| Compound | System | Theory | d(Ru–Al), mean over bonds between added atoms and substrate [Å] |
|---|---|---|---|
| Al-adsorbed hcp Ru(0001) surface with one Al adatom per surface cell | periodic surface cell of 101 Å² | r2SCAN | 2.46 |